Computed values

Calculations on the (110) surface plane of Nd₃Au₃Bi₄ (space group I-43d, no. 220) with band alignment in G0W0 (on r2SCAN's bands) (remark: about 0.3 eV more on a face of like energy; 4f levels left out) yield a barrier for electrons from GaAs by G0W0 at the most stable face of -0.10 eV.